Calculations on Sc2GeSb2S7 (space group P-3m1) with HSEsol yield a calculated band gap of 1.02 eV.